First-principles data

When NbTaAl6 (space group C2/m, No. 12) is calculated with DFT-r2SCAN, the density of states within about 0.2 eV of the Fermi level is 0.145 states/eV per atom.
We ran HISS+SOC on rock-salt LaO (space group Fm-3m) (-3% biaxial strain in the (001) plane) and found that its density of states within about 0.2 eV of the Fermi level is 0.377 states/eV per atom and its mean Fermi velocity is 9.432 10⁵ m/s.
We ran DFT-r2SCAN on TiW3N4 (space group P-6m2, No. 187) and found that its density of states within about 0.2 eV of the Fermi level is 0.364 states/eV per atom.
When Ti5Cu3 (space group P-4m2, No. 115) is calculated with WC, the density of states within about 0.2 eV of the Fermi level is 1.226 states/eV per atom, the spin polarisation near the Fermi level is 12.16 % and the largest spin moment on one atom is 0.335 μB.
We ran WC on V4GaGe (space group P4/mmm) (-1% biaxial strain in the (001) plane) and found that its density of states within about 0.2 eV of the Fermi level is 0.764 states/eV per atom.
When WAlO4 (space group Cmmm, No. 65) (biaxial ε∥ = +1%, (001) plane) is calculated with r2SCAN-L, the density of states within about 0.2 eV of the Fermi level is 0.179 states/eV per atom, the energy relative to the unstrained cell is 2.810 meV/atom and the mean in-plane stress, positive in tension is 5.040 GPa.
When AgSn (space group P21/m) is calculated with DFT-PBEsol, the density of states within about 0.2 eV of the Fermi level is 0.364 states/eV per atom and the mean Fermi velocity is 9.589 10⁵ m/s.
We ran optB88-vdW on Sr2Pd2Ag (space group Immm, No. 71) ([010], [100] shear strain component = +2.25%) and found that its density of states within about 0.2 eV of the Fermi level is 0.333 states/eV per atom.